a free-standing (100) film of 8 cation layers cut from tetragonal (P42/nmc) HfO2, indexed on a 3.6 × 3.6 × 5.2 Å cell, with 1 H2O taken up on each face per 37 Å² cell by PBEsol on r²SCAN+rVV10 geometries (remark: not checked against measurements; it may have no barrier to the lower form; only metastable) -> E − E_ref (ref.: bulk monoclinic P21/c with isolated H2O at 0 K) 324.7 meV per cation
freestanding ZrO2 membrane with (001) faces and 6 cation layers, derived from the centrosymmetric Pbcn polymorph, indexed with a = 5.0 Å, b = 5.6 Å, c = 5.2 Å, coverage of 1 H2O per 28 Å² on each surface by one-shot HSE06 on r²SCAN+rVV10 orbitals and geometries (remark: not checked against measurements; the Pbcn crystal isn't quite a minimum; it may have no barrier to the lower form; only metastable) -> E − E_ref (ref.: bulk monoclinic P21/c with isolated H2O at 0 K) 344.8 meV per cation
unsupported 5-cation-layer Hf0.5Zr0.5O2 (111) slab cleaved from the monoclinic P21/c phase, Hf/Zr alternating plane by plane, after adsorption of 5 H2O per side per 49 Å² cell by PBEsol on r²SCAN+rVV10 geometries (remark: not checked against measurements) -> E − E_ref (ref.: bulk monoclinic P21/c with isolated H2O at 0 K) -163.0 meV per cation